First-principles data

PBE predicts that In2SbAs in P-4m2 has a ΔE_mix vs. F-43m InAs and F-43m InSb of 21.04 meV per atom.